First-principles data

We ran DFT (LDA) on ordered Al0.5Ga0.5PO4 (C2, #5) (2 + 2 superlattice) and found that its mean Ga–neighbor distance (4 nearest neighbors) is 1.811 angstrom and its mean Al–neighbor distance (4 nearest neighbors) is 1.734 angstrom. When InGaAlAs3 (Pm, #6) (1 + 1 superlattice) is calculated with DFT-PBEsol, the mean Ga–neighbor distance (4 nearest neighbors) is 2.474 angstrom and the mean In–neighbor distance (4 nearest neighbors) is 2.600 angstrom. We ran DFT-PBEsol on Al3Ga3P4As2 (Cm, #8) (2 + 2 superlattice) and found that its mean Ga–neighbor distance (4 nearest neighbors) is 2.392 angstrom and its mean Al–neighbor distance (4 nearest neighbors) is 2.395 angstrom. When InGaAl2P4 (Pm) (3 + 3 superlattice) is calculated with DFT-PBEsol, the mean Ga–neighbor distance (4 nearest neighbors) is 2.387 angstrom and the mean In–neighbor distance (4 nearest neighbors) is 2.511 angstrom. We ran DFT-PBEsol on Al3Ga3P2As2Sb2 (Pc, #7) (2 + 2 superlattice) and found that its mean Ga–neighbor distance (4 nearest neighbors) is 2.493 angstrom and its mean Al–neighbor distance (4 nearest neighbors) is 2.500 angstrom. When In2AlGaP2As2 (Pm) (1 + 1 superlattice) is calculated with DFT-PBE, the mean Ga–neighbor distance (4 nearest neighbors) is 2.488 angstrom and the mean Al–neighbor distance (4 nearest neighbors) is 2.473 angstrom. When Ag2InGaSe4 (P2221) (2 + 2 superlattice) is calculated with DFT-r2SCAN, the mean Ga–neighbor distance (4 nearest neighbors) is 2.428 angstrom. We ran DFT-PBEsol on ordered Al0.5Ga0.5P0.5As0.25Sb0.25 (C2, #5) (1 + 1 superlattice) and found that its mean Ga–neighbor distance (4 nearest neighbors) is 2.459 angstrom and its mean Al–neighbor distance (4 nearest neighbors) is 2.462 angstrom.